Simulation summary

formula & space group & system & functional & remark & result \\
\hline
dissociation of gas-phase Pt(OH)⁻ into Pt and OH⁻ & - & - & ωB97M-V//ωB97X-D3(BJ) & not checked against measurements; a ground state's spin is unsure & D(0 K) 2.92 eV \\
rutile TiO2 with 1 Zr for Ti in 8 formula units & - & (101) film clamped to the lattice of SnO2, space group P1 & PBEsol & not checked against measurements; for one orientation of the dopants & strain-induced energy change ΔE from the zero-stress state 73.8 meV per formula unit; average in-plane normal stress (positive in tension) 8.3 GPa; in-plane film strain due to the basal lattice mismatch (positive if tensile) 2.90 %; in-plane strain imposed via lattice parameter c (positive = tensile) 7.74 % \\
the reaction Al(C2H5)3Cl* → Al(C2H5)3* + Cl* on Al-terminated γ-TiAl(110) & - & - & optB88-vdW//rev-vdW-DF2 & the same calculation in rev-vdW-DF2 missed its lab check; only an estimate, as no saddle converged & reaction barrier measured from the adsorbed reactant 0.53 eV \\
reaction MoO2F2(g) + 1/4 (CH3)3CNH2(g) → Mo(s) + CO2(g) + 1/4 NH3(g) + 2 HF(g) & - & - & optB88-vdW//rev-vdW-DF2 & this method missed its lab check, putting depositions too far uphill & reaction energy (electronic) 2.00 eV; reaction free energy ΔG(T = 200 °C, p$_{i}$ = 1 bar for each gas) 0.74 eV; reaction free energy ΔG(T = 300 °C, p$_{i}$ = 1 bar for each gas) 0.48 eV; reaction free energy ΔG(T = 400 °C, p$_{i}$ = 1 bar for each gas) 0.23 eV \\
amorphous In-Ga-Zn oxide (In:Ga:Zn = 1:4:1) & - & Ga atom (bonded to 4 O; 2.68 Å from the defect) at an O vacancy holding one H (charge +1; as H on metal; the missing O was bonded to 1 In and 2 Ga; nearest metals Zn at 2.0 Å, In at 2.3 Å, Ga at 2.7 Å, Ga at 3.1 Å and Ga at 3.4 Å) & r2SCAN & not checked against measurements; a learned potential made the glass; includes a lasting rearrangement of the glass; without the cell's charged background, about 0.2 eV higher per unit of positive charge; with the core hole its sign may differ & initial-state gallium 1s core-electron binding energy minus its mean value in the film without defects 0.75 eV; initial-state ΔBE(Ga 1s) vs. the same atom without the defect 0.04 eV \\
diamond cubic Si & - & S–Au complex (S$_{Si}$–Au$_{Si}$), charge -1 & r2SCAN & such values missed their lab check; one k-point can split like atoms by about 0.3 eV; the frozen core may make Si's shifts 10 to 20% too large & silicon 2p initial-state chemical shift in binding energy, referenced to the perfect lattice and averaged over the 3 atoms in the lower-valued of 2 distinct sets lying 3.0 Å from the centre of the defect -0.98 eV; Si 2p BE(defective) − BE(pristine), initial state only, 3-atom mean for the higher-valued of 2 kinds of site at 3.0 Å from the defect centre 0.78 eV; Si 2p binding-energy shift from the defect-free crystal in the initial-state approximation (average of 2 atoms 4.0 Å from the defect center) -0.06 eV; silicon 2p initial-state chemical shift in binding energy, referenced to the perfect lattice and averaged over the 3 atoms in the lower-valued of 2 distinct sets lying 4.9 Å from the centre of the defect -0.48 eV; Si 2p BE(defective) − BE(pristine), initial state only, 3-atom mean for the higher-valued of 2 kinds of site at 4.9 Å from the defect centre -0.05 eV \\
NH$_{3}$ on Ni(111) & - & 0.85 nm² cell & RPBE//rev-vdW-DF2 & not checked against measurements; at best metastable in rev-vdW-DF2 & E$_{ads}$ per adsorbate at 7.1 nm⁻² (average, negative = bound) 0.11 eV \\
first-order saddle point along the gas-phase oxidative-addition pathway from RhCl(PF3) + CH3CH2I to Rh(C2H5)ClI(PF3) & - & on the singlet potential energy surface & ωB97X-D3(BJ) & - & r_C–I (breaking bond) 2.39 Å; breaking-bond C-I MBO 0.70; r(Rh–C) for the bond being formed 2.32 Å; Mayer bond index for the forming Rh-C bond 0.35; r(Rh–I) for the bond being formed 2.59 Å; Mayer bond index for the forming Rh-I bond 0.67 \\
As1 Ge1 Se1 & Pnna & interstitial P & HSE06 & a lower state may be missing; this method missed its lab check & (0/+) CTL above the VBM 0.84 eV; (0/+) CTL below the CBM 1.47 eV; (−/0) CTL above the VBM 1.08 eV; (−/0) CTL below the CBM 1.23 eV \\
α-cristobalite SiO2(101) with 4.9 single silanols per nm² & - & reaction O-SiH(NMe2)2* + NH2 → O-Si(NMe2)2* + NH3 (hydrogen abstraction by a radical; following O-H* + SiH(NMe2)3 → O-SiH(NMe2)2* + HNMe2; the grafted Si is bonded to one O of the surface), 1.63 nm² cell & transition-state theory on RPBE//r2SCAN+rVV10 & not checked against measurements; depends by tenths of an eV on whether the radical is hydrogen-bonded; depends on whether the radical takes a hydrogen bond & log10(r/s⁻¹) per free site from the gas at 1 Torr and 100 °C 4.5; log10(r/s⁻¹) per free site from the gas at 1 Torr and 200 °C 4.0; log10(r/s⁻¹) per free site from the gas at 1 Torr and 300 °C 3.7; log10(r/s⁻¹) per free site from the gas at 1 Torr and 400 °C 3.6 \\
interstitial H near the interface of SiO2 on the polar faces of 4H-SiC & - & 4.6 Å into the 4H-SiC from interface 1, the Si face, (0001), of 4H-SiC against SiO2, bonded to 1 C + 1 Si at charge +1, bonded to 3 Si at charge -1 & r2SCAN & one site in one model; shallow levels aren't counted; its depth differs with its charge & favoured charge state with the Fermi energy at the 4H-SiC VBM 1 e; thermodynamically stable charge state with the Fermi level at the 4H-SiC CBM -1 e \\
isolated neutral Nb–Sb atom pair & - & lowest electronic state found, positive if the Sb end is positive & scalar-relativistic r2SCAN & - & dipole at 2.4 Å internuclear separation -3.96 D \\
low-k organosilicate glass (SiCOH) with a 2:3 CH3:Si ratio (Si$_{27}$C$_{18}$O$_{45}$H$_{54}$ supercell) & - & reaction Si-O + CH3OH → Si-OCH3 + H-O of one molecule with one Si-O bond, mean over 3 typical bonds & rev-vdW-DF2 on r2SCAN+rVV10 geometries & barely checked against measurements; the glass is a bond-switching model; probably about 0.2 eV too low, to judge by coupled cluster on molecules & energy of the activated complex relative to the free gas and the bare glass 1.28 eV; barrier to reaction from the molecule's energetically most favourable state beside the bond 1.72 eV \\
polar dissociation of an isolated RhCl$_{2}$ molecule to RhCl⁺ and Cl⁻ by electron impact & - & - & ωB97M-V//ωB97X-D3(BJ) & not checked against measurements & thermodynamic energy threshold E$_{thr}$ at 0 K 8.50 eV \\
bare tetragonal SrTiO3(001), SrO-ended & - & etch step HF(g) → F (on 2 Sr) + H (on 1 O) (HF splitting its H-F bond, starting over Sr and O), 1.21 nm² cell & rev-vdW-DF2//r2SCAN+rVV10 & not checked against measurements & energy change from the separated reactants to the product -2.16 eV \\
wurtzite GaN & - & interstitial Ag, net spin 1 μB at charge +2 and 0 μB at charge +1 & DD-r2SCAN & - & (+/2+) CTL above the VBM 0.51 eV; (+/2+) CTL below the CBM 3.18 eV \\